DFT results

An O atom (in a molecule with no bond to the surface; bonded to H and C; accepting 2 H bonds from O, donating an H bond to O) of intact adsorbed tBuOH on hydroxylated α-cristobalite SiO₂(101) (single silanols, 4.9 OH/nm²) (coverage = 0.61/nm2) was studied in PBEsol ΔSCF on r2SCAN+rVV10 geometries (remark: its lab check passed, but had no case like this), where its O 1s BE (vs. E_vac of the adsorbate-free surface, one-point calibration to experiment) equals 538.50 eV and its O 1s binding energy shift relative to the substrate peak equals 0.56 eV.
Within r2SCAN ΔSCF on r2SCAN+rVV10 geometries, an O atom (in C4H10AlO; bonded to C and Al, and to Zn of the surface) of the adsorbed product of the step O-H* + AlMe2(OiPr) → O-AlMe(OiPr)* + CH4 on hydroxylated wurtzite ZnO(0001), with 5.6 bridging OH per nm² (coverage 0.92 per nm²) (remark: its lab check passed, but had no case like this; the slab has an unscreened polarization field; the slab's own field lowers the top's lines by roughly 0.2 eV against the substrate's; the product may have lower forms) is found to have an O 1s BE (vs. E_vac of the adsorbate-free surface, one-point calibration to experiment) of 534.77 eV, an O 1s binding energy shift relative to the substrate peak of 1.49 eV and an initial-state component of the O 1s binding energy shift with respect to the substrate line of 0.52 eV.
Within PBEsol ΔSCF on r2SCAN+rVV10 geometries, a surface O atom (bonded to H and 2 Al, and to W of the adsorbate; donating 2 H bonds to O; 0.2 Å above the adsorbate-free surface's top heavy atom) beside the adsorbed product of the step W(CO)6 → W(CO)5* + CO on hydroxylated α-Al₂O₃(0001) slab carrying 15.3 bridging OH groups per square nanometer of surface (coverage = 0.73/nm2) (remark: its lab check passed, but had no case like this; the product may have lower forms) is found to have an O 1s BE (vs. E_vac of the adsorbate-free surface, one-point calibration to experiment) of 535.91 eV and an O 1s binding energy shift relative to the substrate peak of 1.57 eV.
Within PBEsol ΔSCF on r2SCAN+rVV10 geometries, a surface O atom (bonded to 2 Hf, and to Ta of the adsorbate; 0.2 Å above the adsorbate-free surface's top heavy atom; one of 2 alike) beside reacted TaCl5 (split into Cl4Ta (on Hf and O) and Cl (on Hf)) on HfO₂(001) (monoclinic, clean surface) (coverage = 0.95/nm2) (remark: its lab check passed, but had no case like this; the surface is metastable, as it has a lower form; other products may be lower) is found to have an O 1s BE (vs. E_vac of the adsorbate-free surface, one-point calibration to experiment) of 536.12 eV and an O 1s binding energy shift relative to the substrate peak of -0.06 eV.
A surface O atom (bonded to 2 Zr, and to Zr of the adsorbate; 0.3 Å below the adsorbate-free surface's top heavy atom) beside the adsorbed product of the step O-H* + (O)2Zr(NMe2)2* → (O)3Zr(NMe2)* + HNMe2 (earlier: Zr(NMe2)4 binds at O-H and loses NMe2 as HNMe2, then the grafted group loses NMe2 as HNMe2 to another O-H) on hydroxylated m-ZrO₂(-111) at a bridging OH coverage of 4.5 nm⁻² (coverage = 0.75/nm2) was studied in HSE06 ΔSCF on r2SCAN+rVV10 geometries (remark: its lab check passed, but had no case like this; the product may have lower forms), where its O 1s BE (vs. E_vac of the adsorbate-free surface, one-point calibration to experiment) equals 534.44 eV and its O 1s binding energy shift relative to the substrate peak equals -0.20 eV.